Simulation summary

compound	space group	system	functional	remark	specific surface energy [J m-2]
(10-11)-oriented La6 Rh5 surface	No. 163	-	DFT-r2SCAN	-	0.97
Ga16Al15Si2As31	Cm	(31-1) surface	DFT-r2SCAN	-	0.80
(001)-oriented Be1 Mg9 surface	No. 59	-	DFT-r2SCAN	-	0.71
(310)-oriented F6 O1 Pb2 Ti1 surface	No. 12	-	DFT-r2SCAN	-	0.58
(21-30)-oriented Ba6 Ga2 Ir1 surface	No. 189	-	DFT-r2SCAN	perhaps lowered by a distortion	0.38
(100)-oriented Ge2 O7 V2 surface	No. 15	-	r2SCAN+U	-	0.84
(3-1-21)-oriented Be2 Mg1 O8 P2 surface	No. 146	-	DFT-r2SCAN	-	1.00
(116)-oriented Ga4 Lu1 Zr1 surface	No. 119	-	DFT-r2SCAN	perhaps lowered by a distortion	1.22
(110)-oriented β-copper(I) aluminate surface	-	-	DFT-r2SCAN	may be polar	1.11
(20-21)-oriented Al3 Ca1 surface	No. 194	-	DFT-r2SCAN	-	0.92
Sc4MgCu3	Im-3m	(211) surface	DFT-r2SCAN	-	1.30
Ta2C	P63mc	(10-11) surface	DFT-PBEsol	-	3.27
(001)-oriented Ga1 Gd1 In6 Se20 surface	No. 1	-	r2SCAN+rVV10	-	0.22
NaTaTe2	P21/m	(100) surface	r2SCAN+rVV10	-	0.41
(10-13)-oriented Be1 C1 Mg1 surface	No. 194	-	DFT-r2SCAN	-	1.71
Cs4Na2La2H3F9	Pm-3m	(210) surface	DFT-r2SCAN	perhaps lowered by a distortion	0.34
(10-12)-oriented Au1 Rh1 S2 surface	No. 194	-	r2SCAN+rVV10	-	1.04
(111)-oriented Au2 Cu1 Zr6 surface	No. 69	-	DFT-PBEsol	-	1.92
(105)-oriented ThCr2Si2-type SmIr2Si2 surface	-	-	DFT-r2SCAN	-	1.85
(150)-oriented beta-tungsten monoboride surface	No. 63	-	DFT-r2SCAN	-	2.79
(0001)-oriented B20 Er3 Ho3 Ta4 surface	No. 191	-	r2SCAN+rVV10	-	3.23
(100)-oriented zinc carbodiimide surface	No. 119	-	DFT-r2SCAN	-	0.54
(11-21)-oriented Ba3 O1 Sn1 surface	No. 194	-	r2SCAN+rVV10	-	0.69
(100)-oriented Mo3 Ru1 surface	No. 223	-	DFT-r2SCAN	-	3.01
(112)-oriented Be1 Na3 P3 Zn2 surface	No. 63	-	DFT-r2SCAN	-	0.70
Ti9In4C6	P63/mmc	(0001) surface	DFT-r2SCAN	-	0.61
CaGaAlO4	Imma	(001) surface	DFT-r2SCAN	may be polar	1.73
(01-11)-oriented C18 In1 Si17 Ta35 Ti1 surface	No. 156	-	DFT-r2SCAN	-	2.29
(100)-oriented Cu1 Mn1 S2 surface	No. 8	-	DFT-r2SCAN	-	0.46
AgBi3	Imm2	(010) surface	r2SCAN+rVV10	-	0.41
(11-20)-oriented Ba1 Br4 Ca7 N4 surface	No. 160	-	DFT-r2SCAN	-	0.58
(10-1)-oriented O7 Ta2 Ti1 surface	No. 2	-	DFT-r2SCAN	-	0.91